Calculated properties

metathesis reaction TaBr₅ + AlCl₃ → TaBr₄Cl + AlBrCl₂ in the gas phase
functional: ωB97X-D3(BJ)
length of the newly formed Ta–Cl bond in the first product: 2.31 Å
MBO of the newly formed Ta–Cl bond in product 1: 1.17
net atomic charge of Ta in the first product by Hirshfeld partitioning: 0.50 e
newly formed Al–Br bond distance in product 2: 2.22 Å
Mayer's bond order for the new aluminum-bromine bond in the second-listed product: 1.27
Hirshfeld partial charge q(Al) in the second product: 0.51 e

gaseous TaClBr4, name: tetrabromochlorotantalum
functional: ωB97X-D3(BJ)
Ta-Cl internuclear distance: 2.308 Å
shortest distance from the central tantalum atom to a ligand bromine atom: 2.414 Å
maximum Ta–Br distance (central atom to ligand): 2.459 Å
smallest angle subtended at tantalum by two bonded bromine atoms: 90 degrees
maximum Br-Ta-Br angle: 120 degrees
minimum Br-Ta-Cl angle: 90 degrees

silylation channel of the gas-phase Ta(CH₃)₃Cl₂ + SiH₄ reaction leading to Ta(SiH₃)(CH₃)₃Cl + HCl
functional: ωB97X-D3(BJ)
Ta–Cl interatomic distance for the bond that reacts in the first reactant: 2.33 Å
Mayer bond order of the reacting Ta-Cl bond in the first reactant: 1.11
net charge on the Ta atom in reactant 1 by Hirshfeld partitioning: 0.68 e
H–Si bond length (reacting bond, second reactant): 1.48 Å
Mayer bond order of the reacting H-Si bond in the second reactant: 0.96

metathesis reaction TaBr₅ + SiH₂Cl₂ → TaBr₄Cl + SiH₂BrCl in the gas phase
functional: ωB97X-D3(BJ)
length of the newly formed Ta–Cl bond in the first product: 2.31 Å
MBO of the newly formed Ta–Cl bond in product 1: 1.17
net atomic charge of Ta in the first product by Hirshfeld partitioning: 0.50 e
newly formed Si–Br bond distance in product 2: 2.20 Å
Mayer's bond order for the new silicon-bromine bond in the second-listed product: 1.18
Hirshfeld partial charge q(Si) in the second product: 0.33 e

the transition state of the gas-phase ligand exchange TaCl5 + SiH(CH3)3 → TaHCl4 + SiCl(CH3)3, singlet path
functional: ωB97X-D3(BJ)
length of the Ta-Cl bond being cleaved: 2.49 Å
bond order (Mayer) of the Ta–Cl bond undergoing cleavage: 0.63
length of the Si-H bond being cleaved: 1.79 Å
bond order (Mayer) of the Si–H bond undergoing cleavage: 0.31
Ta-H distance (forming bond): 1.81 Å
Mayer's bond order for the nascent tantalum-hydrogen bond: 0.58

metathesis reaction TaCl₅ + Al(C₂H₅)₃ → Ta(C₂H₅)Cl₄ + Al(C₂H₅)₂Cl in the gas phase
functional: ωB97X-D3(BJ)
Ta–Cl interatomic distance for the bond that reacts in the first reactant: 2.27 Å
Mayer bond order of the reacting Ta-Cl bond in the first reactant: 1.22
net charge on the Ta atom in reactant 1 by Hirshfeld partitioning: 0.61 e
Al–C bond length (reacting bond, second reactant): 1.96 Å
Mayer bond order of the reacting Al-C bond in the second reactant: 1.03
Hirshfeld charge on Al in the second reactant: 0.57 e

silylation channel of the gas-phase TaCl₅ + SiHCl₃ reaction leading to Ta(SiCl₃)Cl₄ + HCl
functional: ωB97X-D3(BJ)
Ta–Cl interatomic distance for the bond that reacts in the first reactant: 2.27 Å
Mayer bond order of the reacting Ta-Cl bond in the first reactant: 1.22
net charge on the Ta atom in reactant 1 by Hirshfeld partitioning: 0.61 e
H–Si bond length (reacting bond, second reactant): 1.47 Å
Mayer bond order of the reacting H-Si bond in the second reactant: 0.94

gas-phase pre-insertion complex of TaCl₅ and SiCl₂ leading to Ta(SiCl₃)Cl₄, calculated as a singlet
functional: ωB97X-D3(BJ)
tantalum–chlorine distance for the bond that the reaction cleaves: 2.53 Å
MBO(Ta–Cl) for the bond broken during the reaction: 0.58
r(Ta–Si) for the bond made in the reaction: 3.52 Å
Mayer bond order of the Ta–Si bond formed in the reaction: 0.00
r(Si–Cl) for the bond made in the reaction: 2.34 Å
Mayer bond order of the Si–Cl bond formed in the reaction: 0.65

the gas-phase ligand exchange TaCl5 + BH3 → TaHCl4 + BH2Cl
functional: ωB97X-D3(BJ)
Ta–Cl interatomic distance for the bond that reacts in the first reactant: 2.27 Å
Mayer bond order of the reacting Ta-Cl bond in the first reactant: 1.22
net charge on the Ta atom in reactant 1 by Hirshfeld partitioning: 0.61 e
B–H bond length (reacting bond, second reactant): 1.20 Å
Mayer bond order of the reacting B-H bond in the second reactant: 0.98
Hirshfeld charge on B in the second reactant: 0.18 e

entrance-channel complex of the protolysis TaCl₅(g) + CH₃CH(CH₃)OH(g) → Ta(CH₃CH(CH₃)O)Cl₄(g) + HCl(g), calculated as a singlet
functional: ωB97X-D3(BJ)
tantalum–chlorine distance for the bond that the reaction cleaves: 2.34 Å
MBO(Ta–Cl) for the bond broken during the reaction: 1.06
hydrogen–oxygen distance for the bond that the reaction cleaves: 0.97 Å
MBO(H–O) for the bond broken during the reaction: 0.92
r(Ta–O) for the bond made in the reaction: 2.23 Å
Mayer bond order of the Ta–O bond formed in the reaction: 0.38

gaseous TaCl(NMe2)4
functional: PBE0-D3(BJ)
central-atom-to-ligand Ta-Cl distance: 2.459 Å
minimum Ta-N distance from the central atom to a ligand: 1.959 Å
maximum Ta-N distance between the central atom and its ligands: 2.019 Å
IAO atomic charge at the Ta centre: 1.50 e
q(Ta) of the central atom from Bader analysis: 2.67 e

the product complex of the gas-phase abstraction TaCl5 + SiCl3 → TaCl4 + SiCl4, doublet
functional: ωB97X-D3(BJ)
tantalum–chlorine distance for the bond that the reaction cleaves: 2.85 Å
MBO(Ta–Cl) for the bond broken during the reaction: 0.21
r(Si–Cl) for the bond made in the reaction: 2.05 Å
Mayer bond order of the Si–Cl bond formed in the reaction: 1.12

post-reactive complex for TaCl₅ + Si₂Cl₆ → Ta(SiCl₃)Cl₄ + SiCl₄ (silylation, gas phase), calculated as a singlet
functional: ωB97X-D3(BJ)
tantalum–chlorine distance for the bond that the reaction cleaves: 4.01 Å
MBO(Ta–Cl) for the bond broken during the reaction: 0.03
scissile Si–Si bond distance: 4.42 Å
bond order (Mayer) of the cleaving Si–Si bond: 0.00
r(Ta–Si) for the bond made in the reaction: 2.56 Å
Mayer bond order of the Ta–Si bond formed in the reaction: 0.87

post-reaction complex for the gas-phase ligand metathesis TaCl₅ + Al(CH₃)₃ → Ta(CH₃)Cl₄ + Al(CH₃)₂Cl, calculated as a singlet
functional: ωB97X-D3(BJ)
tantalum–chlorine distance for the bond that the reaction cleaves: 2.59 Å
MBO(Ta–Cl) for the bond broken during the reaction: 0.52
aluminum–carbon distance for the bond that the reaction cleaves: 5.08 Å
MBO(Al–C) for the bond broken during the reaction: 0.00
r(Ta–C) for the bond made in the reaction: 2.13 Å
Mayer bond order of the Ta–C bond formed in the reaction: 1.14

intermediate in the gas-phase formation of TaHCl₄ and BH₂Cl from TaCl₅ and BH₃ via ligand exchange, singlet, with both the reactant and the product bonds
functional: ωB97X-D3(BJ)
tantalum–chlorine distance for the bond that the reaction cleaves: 2.47 Å
MBO(Ta–Cl) for the bond broken during the reaction: 0.63
boron–hydrogen distance for the bond that the reaction cleaves: 1.28 Å
MBO(B–H) for the bond broken during the reaction: 0.55
r(Ta–H) for the bond made in the reaction: 1.96 Å
Mayer bond order of the Ta–H bond formed in the reaction: 0.37

the reactant complex of the gas-phase abstraction TaCl5 + CH3 → TaCl4 + CH3Cl, doublet
functional: ωB97X-D3(BJ)
tantalum–chlorine distance for the bond that the reaction cleaves: 2.31 Å
MBO(Ta–Cl) for the bond broken during the reaction: 1.16
r(C–Cl) for the bond made in the reaction: 3.26 Å
Mayer bond order of the C–Cl bond formed in the reaction: 0.00